DFT results

AlOsO₄ (aluminum osmium oxide) [I4₁md, #109] was studied in r²SCAN, where its maximum local magnetic moment equals 1.20 Bohr magnetons, its Js equals 0.00 T and its energy of the lowest non-ferromagnetic order relative to the ferromagnetic state equals -162 meV per magnetic atom.
YRu(BO3)2 [R-3] was studied in r²SCAN, where its V/N equals 10.5 Å3/atom.
Within r²SCAN, FeSn₂Ge (iron tin germanide) [P4₂/mnm, #136] is found to have a V/N of 21.0 Å3/atom.
Cu₃Ge₂Sb₅ [I4̄3m, #217] was studied in r²SCAN+rVV10, where its magnetization M equals 0.00 μB per atom.